Calculated properties

MACE-MPA-0 (machine-learned potential) run on Hf3C2N [P-3m1] finished: shear modulus (VRH average) = 190.6 GPa, Young's modulus (Voigt–Reuss–Hill average) = 463.9 GPa, second-order elastic constant C11 = 544.0 GPa, second-order elastic constant C12 = 157.0 GPa, second-order elastic constant C13 = 142.6 GPa, second-order elastic constant C33 = 489.2 GPa
r2SCAN+rVV10 run on Ge2Sb2S2Te3 [R3m] (remark: without LO-TO splitting) finished: highest optical phonon frequency at Γ = 245 cm^-1
r2SCAN+rVV10 run on PbBi2S4 [R-3m] finished: calculated minimum direct band gap = 1.063 eV
PET-OMat-S (machine-learned potential) run on TaMoNiAl [F-43m] finished: cell volume per atom = 14.9 Å3/atom
GLLB-SC run on As4Se3Te3 [Cm], biaxial ε_∥ = -1%, (100) plane finished: calculated minimum direct band gap = 0.794 eV
hybrid DFT (HSE06) run on NaIBr6 [R-3] finished: second-order elastic constant C33 = 18.62 GPa, second-order elastic constant C44 = 3.95 GPa, Poisson's ratio ν_H in the Hill approximation = 0.301, longitudinal sound speed in the polycrystalline material = 1.917 km/s, transverse acoustic velocity v_T in polycrystalline form = 1.022 km/s, Debye temperature Θ_D from the average sound velocity = 104.1 K
DFT-PBEsol run on Cs4Au2PBi [Amm2] (remark: doubtful) finished: ε_∞ (isotropic average) = 7.658, direction-averaged n(0) = 2.767
DFT (r2SCAN) run on In2AlP2As [Cm] finished: min. optical phonon freq. at Γ (imag. as negative) = 46.92 cm^-1